MS1 gives InZnScY(110) (F-43m, #216) (7.5 Å thick film) a work function of 3.77 eV.